First-principles data

Hf5Zr2N7 (C2/m, No. 12), under biaxial strain of -1% in the (010) plane / DFT (PBE) / near-Fermi-level density of states (DOS, window half-width ≈ 0.4 eV): 0.302 states/eV per atom / energy difference ΔE with respect to the unstrained lattice: 4.234 meV atom⁻¹ / average in-plane normal stress (+ tensile, − compressive): -5.464 GPa
ordered PtS0.5Se1.5 (P-1, No. 2) / optB88-vdW (remark: doubtful: it relaxed to a cell whose proportions differ from the given one's by over 8%) / near-Fermi-level density of states (DOS, window half-width ≈ 0.4 eV): 0.168 states/eV per atom / energy relative to the Pm ordering: -0.627 meV atom⁻¹
RuCuAl2 (Amm2, No. 38) / DFT (PBEsol) / near-Fermi-level density of states (DOS, window half-width ≈ 0.4 eV): 0.335 states/eV per atom
Zr4Hf3N7 (C2/m, No. 12), under biaxial strain of +3% in the (001) plane / DFT-LDA / near-Fermi-level density of states (DOS, window half-width ≈ 0.4 eV): 0.307 states/eV per atom
VNbO4 (I-4m2), spins alternating (001) planes / PBE+rVV10L (remark: doubtful) / near-Fermi-level density of states (DOS, window half-width ≈ 0.4 eV): 0.520 states/eV per atom
ordered NiGe0.25Si0.75 (Cmc2_1, No. 36) / AM05 / near-Fermi-level density of states (DOS, window half-width ≈ 0.4 eV): 0.271 states/eV per atom
filled skutterudite LaRu4P12, +0.5% uniaxial strain parallel to [001] / r2SCAN meta-GGA / near-Fermi-level density of states (DOS, window half-width ≈ 0.4 eV): 0.209 states/eV per atom / energy difference ΔE with respect to the unstrained lattice: 0.318 meV atom⁻¹ / applied uniaxial stress (σ > 0 for tension): 1.309 GPa
C14 TiZn2, under biaxial strain of -3% in the (0001) plane / DFT (PBEsol) (remark: doubtful) / near-Fermi-level density of states (DOS, window half-width ≈ 0.4 eV): 1.074 states/eV per atom
TiV3O8 (Cm, No. 8), -3.6% (001) biaxial strain, out-of-plane dimension fixed / DFT-LDA / near-Fermi-level density of states (DOS, window half-width ≈ 0.4 eV): 0.429 states/eV per atom / spin polarization near EF: 68.85 % / largest atomic spin magnetic moment: 1.045 μB
Ti3V2Si3 (P6_3/mcm, No. 193), +3% (10-10) biaxial strain, out-of-plane dimension fixed / r2SCAN meta-GGA / near-Fermi-level density of states (DOS, window half-width ≈ 0.4 eV): 0.654 states/eV per atom / energy difference ΔE with respect to the unstrained lattice: 28.52 meV atom⁻¹ / average in-plane normal stress (+ tensile, − compressive): 10.28 GPa
HfTaC2 (P2/m, No. 10), +3.6% uniaxial strain parallel to [100] / DFT-LDA / near-Fermi-level density of states (DOS, window half-width ≈ 0.4 eV): 0.270 states/eV per atom
NbMnIrNi (Pmm2, No. 25), -1% uniaxial strain parallel to [100] / DFT (PBEsol) / near-Fermi-level density of states (DOS, window half-width ≈ 0.4 eV): 0.958 states/eV per atom / largest atomic spin magnetic moment: 2.570 μB / energy difference ΔE with respect to the unstrained lattice: 1.322 meV atom⁻¹ / applied uniaxial stress (σ > 0 for tension): -2.800 GPa
Nb5N6 (P63/mcm), -1.5% biaxial strain in the (10-10) plane, other dimensions held / DFT (PBE) / near-Fermi-level density of states (DOS, window half-width ≈ 0.4 eV): 0.285 states/eV per atom / energy difference ΔE with respect to the unstrained lattice: 11.01 meV atom⁻¹ / average in-plane normal stress (+ tensile, − compressive): -10.54 GPa
MgNb2O5 (Cmcm, No. 63) / DFT (PBEsol) / near-Fermi-level density of states (DOS, window half-width ≈ 0.4 eV): 0.354 states/eV per atom
TiCoRu3Si10 (R3m, No. 160), keeping the TiCoNi3Si10 lattice / DFT (PBE) / near-Fermi-level density of states (DOS, window half-width ≈ 0.4 eV): 0.451 states/eV per atom
ordered WGe0.5Si1.5 (Cmmm, No. 65), under 5 GPa / DFT (PBEsol) / near-Fermi-level density of states (DOS, window half-width ≈ 0.4 eV): 0.152 states/eV per atom
Si3P4 (I-43d, No. 220) / revPBE / near-Fermi-level density of states (DOS, window half-width ≈ 0.4 eV): 0.287 states/eV per atom
Mo3ReS8 (P-6m2, No. 187), under biaxial strain of +0.8% in the (0001) plane / GFN1-xTB (tight binding) (remark: doubtful: it relaxed to a cell whose proportions differ from the given one's by over 8%) / near-Fermi-level density of states (DOS, window half-width ≈ 0.4 eV): 0.203 states/eV per atom / energy difference ΔE with respect to the unstrained lattice: 1.382 meV atom⁻¹ / average in-plane normal stress (+ tensile, − compressive): 1.515 GPa
RuRhCo2Al4 (Pmm2, No. 25), +0.5% uniaxial strain parallel to [001] / DFT (PBEsol) / near-Fermi-level density of states (DOS, window half-width ≈ 0.4 eV): 0.400 states/eV per atom / energy difference ΔE with respect to the unstrained lattice: 0.256 meV atom⁻¹ / applied uniaxial stress (σ > 0 for tension): 1.575 GPa
LiCo7O8 (R-3m, No. 166) / AM05 (remark: doubtful) / near-Fermi-level density of states (DOS, window half-width ≈ 0.4 eV): 1.278 states/eV per atom / spin polarization near EF: -9.01 %
Ta3Nb4VN8 (Cm), +2.4% biaxial strain in the (001) plane / r2SCAN meta-GGA / near-Fermi-level density of states (DOS, window half-width ≈ 0.4 eV): 0.110 states/eV per atom / energy difference ΔE with respect to the unstrained lattice: 27.73 meV atom⁻¹ / average in-plane normal stress (+ tensile, − compressive): 16.50 GPa
RuCuAl4 (P4/nmm), +1% biaxial strain in the (001) plane / r2SCAN meta-GGA / near-Fermi-level density of states (DOS, window half-width ≈ 0.4 eV): 0.385 states/eV per atom / energy difference ΔE with respect to the unstrained lattice: 1.750 meV atom⁻¹ / average in-plane normal stress (+ tensile, − compressive): 1.885 GPa
ordered Mo0.5W0.5O2 (Pc, No. 7) / DFT (PBE) / near-Fermi-level density of states (DOS, window half-width ≈ 0.4 eV): 0.363 states/eV per atom
AuCuSn2 (P3m1), -2.4% biaxial strain in the (0001) plane / r2SCAN+D3(BJ) / near-Fermi-level density of states (DOS, window half-width ≈ 0.4 eV): 0.314 states/eV per atom
ordered Si3.5Ge0.5C3 (Cm, No. 8), under 4 GPa / r2SCAN meta-GGA / near-Fermi-level density of states (DOS, window half-width ≈ 0.4 eV): 0.145 states/eV per atom
Hf3CN2 (C2/m, No. 12) / SCAN / near-Fermi-level density of states (DOS, window half-width ≈ 0.4 eV): 0.237 states/eV per atom
FeCoPt2 (Cmmm) / r2SCAN meta-GGA / near-Fermi-level density of states (DOS, window half-width ≈ 0.4 eV): 0.648 states/eV per atom / spin polarization near EF: -55.33 % / largest atomic spin magnetic moment: 3.304 μB
vanadium diselenide (P-3m1, No. 164) / DFT (PBE) / near-Fermi-level density of states (DOS, window half-width ≈ 0.4 eV): 0.628 states/eV per atom / largest atomic spin magnetic moment: 0.449 μB
Ni (I4/mmm) / DFT (PBEsol) (remark: doubtful) / near-Fermi-level density of states (DOS, window half-width ≈ 0.4 eV): 2.127 states/eV per atom
ordered Cu2Sb0.25As0.75 (Amm2, No. 38), under biaxial strain of +1% in the (010) plane / DFT (PBEsol) / near-Fermi-level density of states (DOS, window half-width ≈ 0.4 eV): 0.315 states/eV per atom
TiMo2N3 (P-6m2, No. 187) / DFT-LDA / near-Fermi-level density of states (DOS, window half-width ≈ 0.4 eV): 0.464 states/eV per atom
Hf2CN (Pm, No. 6), applied [001]–[100] shear of +2.4% / DFT (PBE) / near-Fermi-level density of states (DOS, window half-width ≈ 0.4 eV): 0.225 states/eV per atom / energy difference ΔE with respect to the unstrained lattice: 4.175 meV atom⁻¹ / shear stress τ: 4.538 GPa